compound & symmetry & case & functional & result \\
\hline
In$_2$Ga$_3$AlN$_6$ & No. 8 & - & HSE06@PBE & computed band gap 2.15 eV \\
Na$_3$Li$_2$Cl$_5$ & No. 12 & - & AM05 & shear modulus (VRH average) 15.95 GPa; Hill Young's modulus E$_H$ 39.41 GPa; VRH Poisson's ratio 0.235; longitudinal sound velocity v$_l$ (polycrystalline) 4.692 km s⁻¹; speed of sound (shear waves, polycrystal) 2.762 km s⁻¹ \\
GaAlN$_2$ & No. 156 & -1% uniaxial strain along [1-100] & AM05 & m$_e$* 0.23 m_0 \\
Ti$_3$Zr$_2$N$_5$ & No. 166 & - & LDA & ρ$_{calc}$ 6.518 g/cc; mean NN distance 2.140 angstrom; unit-cell parameter a 3.058 angstrom; unit-cell parameter c 37.38 angstrom; mean distance between the titanium site and the 6 closest atoms 2.118 angstrom \\